1. vanadium disilicide (VSi2) (P6222), (10-11) surface plane, outer planes as cut: Si2/Si/VSi/V at depths of 0.0/0.6/1.1/1.7 Å: optB88-vdW//rev-vdW-DF2 (remark: not checked against measurements) surface energy (at mid-range chemical potentials) 2.08 J/m2